DFT results

RbNaB2Cl8 (R-3m) by r²SCAN+SOC => spin splitting ΔE$_{VB}$ 0.00 meV, valence-band linear Rashba/Dresselhaus spin-splitting coefficient 0.00 eV Å, spin splitting of the conduction band 0.00 meV, spin-splitting strength α in the conduction band 0.00 eV Å
hexagonal MnGaAm$_{3}$S$_{7}$ (P6$_{3}$, No. 173) by r2SCAN => volume per atom 22 Å^3/atom
orthorhombic YAgZrS$_{4}$ (Imma, No. 74) by r2SCAN => bulk modulus B$_{0}$ 67 GPa
tetragonal SrTi$_{2}$Pt$_{2}$ (I4/mmm, No. 139) by r2SCAN => calculated E$_{gap}$ with SO coupling 0.00 eV